Simulation summary

Within DFT-PBEsol, Hf2CN in P4/mmm is found to have a lattice constant a of 3.217 Å, a lattice constant c of 4.547 Å, a density of 13.52 g/cm³, a mean distance to the nearest neighbour of 2.273 Å, a shortest distance from N to its first shell of neighbours of 2.273 Å and a longest distance from N to its first shell of neighbours of 2.275 Å.

Within DFT-PBE, RuCo2Si6 in No. 164 (at 10 GPa) is found to have a volume of 13 Å³ per atom.